Calculated properties

Task: estimate the AM05 result for CrN (P-6m2) (+1.2% biaxial strain in the (11-20) plane).
Answer: DOS near EF (about ±0.2 eV) 0.659 states/eV per atom, average vF 3.453 10⁵ m/s, total energy per atom referenced to zero strain 6.521 meV/atom and average in-plane normal stress (+ tensile, − compressive) 11.24 GPa

Task: estimate the GGA-PBE result for TaCr3Si4 (R3) (+1% uniaxial strain along [0001]).
Answer: DOS near EF (about ±0.2 eV) 0.879 states/eV per atom

Q: What does GFN1-xTB (tight binding) give for a sheet of Nb2MoReSeS7 (+1.5% biaxial strain in its plane)?
A: The DOS near EF (about ±0.2 eV) is 0.488 states/eV per atom, the total energy per atom referenced to zero strain is 3.618 meV/atom and the average in-plane stress (tensile positive) is 1.242 N/m.

Task: estimate the MS2 result for Mn3FeSb4 (P2/m).
Answer: DOS near EF (about ±0.2 eV) 0.448 states/eV per atom, degree of spin polarisation around EF 14.98 % and maximum spin magnetic moment on a single atom 3.495 μ_B

Q: What does LDA give for La2NiSiS6 (P4/mmm) (at 5 GPa)?
A: The DOS near EF (about ±0.2 eV) is 0.346 states/eV per atom.

Q: What does GGA-PBE give for TiTaSiGe (Pmmn) (+2.4% biaxial strain in the (100) plane, other dimensions held)?
A: The DOS near EF (about ±0.2 eV) is 0.479 states/eV per atom, the total energy per atom referenced to zero strain is 16.61 meV/atom and the average in-plane normal stress (+ tensile, − compressive) is 6.754 GPa.

Q: What does LDA give for A15 vanadium-gallium?
A: The DOS near EF (about ±0.2 eV) is 1.939 states/eV per atom and the maximum spin magnetic moment on a single atom is 0.000 μ_B.

Q: What does LDA give for Pd3AlPb2Br2 (Imm2) (at 4.5 GPa)?
A: The DOS near EF (about ±0.2 eV) is 0.351 states/eV per atom.

Q: What does GGA-PBE give for WMoSi4 (C2/m)?
A: The DOS near EF (about ±0.2 eV) is 0.084 states/eV per atom.

Task: estimate the PBEsol+SOC result for rock-salt YP (Fm-3m).
Answer: DOS near EF (about ±0.2 eV) 0.113 states/eV per atom

Q: What does GGA-PBEsol give for RuIr (P4/mmm) (+1.5% biaxial strain in the (001) plane)?
A: The DOS near EF (about ±0.2 eV) is 0.931 states/eV per atom, the average vF is 6.759 10⁵ m/s, the total energy per atom referenced to zero strain is 12.00 meV/atom and the average in-plane normal stress (+ tensile, − compressive) is 9.343 GPa.

Task: estimate the GGA-PBEsol result for HfRuNiSi2 (I-4m2).
Answer: DOS near EF (about ±0.2 eV) 0.479 states/eV per atom

Q: What does GGA-PBE give for Pb2SrHfO6 (Fm-3m)?
A: The DOS near EF (about ±0.2 eV) is 1.276 states/eV per atom.

Q: What does r²SCAN give for NiAs-type NiBi (P63/mmc)?
A: The DOS near EF (about ±0.2 eV) is 0.608 states/eV per atom and the average vF is 6.219 10⁵ m/s.

Task: estimate the GFN1-xTB (tight binding) result for Ge2SiC (P3m1).
Answer: DOS near EF (about ±0.2 eV) 0.534 states/eV per atom

Task: estimate the RPBE result for ZrVC2 (P4/mmm).
Answer: DOS near EF (about ±0.2 eV) 0.507 states/eV per atom and average vF 3.828 10⁵ m/s